r2SCAN with a full core hole run on amorphous InGaZnO_x (In/Ga/Zn molar ratio 4/2/3), O atom (neighbours In at 2.11 Å (which has 5 O), In at 2.11 Å (5 O), In at 2.12 Å (5 O); 2.59 Å from the defect) at an O vacancy (charge +2; the missing O was bonded to 4 In; nearest metals In at 2.3 Å, In at 2.5 Å, In at 2.6 Å, Zn at 3.2 Å and In at 3.4 Å), 1 eV broadening, energy scale calibrated to ZnO's measured peak (remark: not checked against measurements; a learned potential made the glass) finished: O K-edge absorption cross section at the 1st of 3 peaks = 1.14 Mb, absolute height of the 2nd of 3 peaks in the oxygen K-edge absorption spectrum = 0.82 Mb, O K-edge XANES peak cross-section (peak 3 of 3) = 0.70 Mb
rev-vdW-DF2//r2SCAN+rVV10 run on diamond(100)-(2×1), with one H on each dimer atom, after replacing 11.9 H per nm² by F, removal of one surface atom as CF4(g), 1.01 nm² cell (remark: not checked against measurements; an upper bound) finished: energy required for removal at the least strongly held site found, any ligands being taken from the surface = 7.23 eV
r2SCAN+rVV10 run on antipolar Pbca phase of ZrO2 with Ca substituted on 6.25% of the cation sites and 3.12% of the O sites vacant for charge compensation, clamped to the polar phase's (001) plane at -2% biaxial strain, in its own lowest orientation, one quasi-random Zr30Ca2O62 cell (remark: not checked against measurements) finished: minimum pseudocubic lattice parameter = 4.989 Å, second-longest pseudocubic lattice parameter = 5.116 Å, maximum pseudocubic lattice parameter = 5.296 Å
G0W0@ωB97X-D3(BJ)//ωB97X-D3(BJ) run on gaseous Sn(dmamp), name: (1-dimethylamino-2-methyl-2-propoxo)tin (remark: not checked against measurements) finished: binding energy of the occupied level numbered 25 from the HOMO, degenerate sets counted once = 24.4 eV, binding energy of the occupied level numbered 26 from the HOMO, degenerate sets counted once = 28.9 eV, binding energy of the occupied level numbered 27 from the HOMO, degenerate sets counted once = 29.7 eV
rev-vdW-DF2 run on CH3CH2CH2CH2* → CH3CH2CH2CH* + H* step on the (001) face of Al/Cu-terminated η2-CuAl, indexed with b < c < a (remark: this method missed its lab check; the barrier may be too low, as DFT didn't follow the whole path) finished: activation energy from the adsorbed reactant = 1.83 eV
PBEsol ΔSCF on r2SCAN+rVV10 geometries run on (101) surface of α-cristobalite SiO2 with a single-silanol density of 4.9 nm⁻², C atom (in C3H9ClSbSiTe; bonded to 3 H and Si; one of 3 alike) of the adsorbed product of the step O-SbCl2* + Te(SiMe3)2 → O-SbCl(Te(SiMe3))* + SiMe3Cl (earlier: SbCl3 binds at O-H and loses Cl as HCl), coverage 0.61 per nm² (remark: not checked against measurements; the product may have lower forms; less sure, as electrons probably drifted into a level that the hole pulls down) finished: core-level C 1s binding-energy shift (relative to C bonded to 3 H and Si in gaseous Te(SiMe3)2) = -0.31 eV
DD-r2SCAN run on β-Ga2O3 (C2/m), Ca on Ga's site next to Zr on Ga's site, in its lowest form at each charge (remark: not checked against measurements) finished: charge-state transition level (0/+) referenced to the VBM = 1.25 eV, linear pressure coefficient of ε(+1/0) − E_VBM = -6 meV/GPa, pressure derivative of the (+1/0) level depth below the conduction-band minimum = 51 meV/GPa
r2SCAN+rVV10 run on bare Si0.5Ge0.5(100) in the p(2×2) buckled-dimer reconstruction, Zn atom (bonded to 2 C, and to Ge of the surface) of intact adsorbed ZnEt2, coverage 0.82 per nm² (remark: one random arrangement of the alloy; at best metastable, as a reacted form is lower) finished: zinc–carbon bond length = 1.95 Å, distance from adsorbate Zn to the bonded surface Ge atom = 2.79 Å, height along the surface normal, measured from the adsorbate-free slab's topmost heavy atom = 1.5 Å
rev-vdW-DF2 on r2SCAN+rVV10 geometries run on amorphous InGaZnO4, reaction Ga-O + NH3 → Ga-NH2 + H-O of one molecule with one Ga-O bond, at one 1.84 Å bond picked as typical, with the attacked Ga bonded to 4 O, and the leaving O to 2 Ga and 1 Zn at angles of 115° and 122° to the bond (remark: the same calculation in r2SCAN+rVV10 missed its lab check on reaction energies; a learned potential made the glass; other bonds change too; the search is unsure in glasses with a metal; the attacked bond doesn't fully break; includes a lasting rearrangement of the glass) finished: net reaction energy E_rxn (reference: molecule in vacuum and empty glass matrix, negative values favorable) = 1.83 eV
r2SCAN run on amorphous InGaZnO_x (In/Ga/Zn molar ratio 1/3/2), O atom (bonded to 1 In, 2 Ga and 1 Zn; 3.26 Å from the defect) at an O vacancy holding one H (charge +1; as H on metal; the missing O was bonded to 2 In, 1 Ga and 1 Zn; nearest metals In at 2.0 Å, Zn at 2.1 Å, In at 2.4 Å, Ga at 3.0 Å and Ga at 3.3 Å) (remark: not checked against measurements; a learned potential made the glass; without the cell's charged background, about 0.2 eV higher per unit of positive charge; with the core hole its sign may differ) finished: initial-state ΔBE(O 1s) vs. the O mean in the defect-free film = 0.32 eV, change in the atom's initial-state O 1s binding energy on introducing the defect = 0.35 eV
PBEsol run on F/Ir(110) (single adatom) finished: d(ad–Ir), shortest, most stable site = 1.92 Å, h_ad at the global-minimum site (zero at the clean surface's outermost atom) = 1.91 Å, Bader charge in the most favourable adsorption site = -0.56 e, magnitude of the Hirshfeld atomic spin population N↑ − N↓ of the adatom at the minimum-energy site = 0.00 Bohr magnetons
r2SCAN run on 3C-GaP, Au_Ga, charge -2 (remark: such values missed their lab check, which had only other elements; one k-point can split like atoms by about 0.3 eV) finished: initial-state E_B(defective) − E_B(pristine) for P 2p, averaged over 4 atoms 2.4 Å from the defect center = -0.95 eV, initial-state E_B(defective) − E_B(pristine) for Ga 2p, averaged over 12 atoms 3.8 Å from the defect center = -0.71 eV